Simulation summary

Within r²SCAN, antimony-site lead in CoZnSb [F4̄3m, no. 216] (1 out of 8) is found to have a substitution energy E_sub of 1.04 eV. Within HSE, Li substituting for Mg (13-fold site) in Mg4CuIn [C2/c] (1 in 16) is found to have a substitution energy E_sub of -0.14 eV.